Crystal  Space group  System  Theory  Density of states within about 0.2 eV of the Fermi level [states/eV per atom]
TiTaSnSe6  P3m1  on the lattice of HfTaSnSe6  vdW-DF2  0.487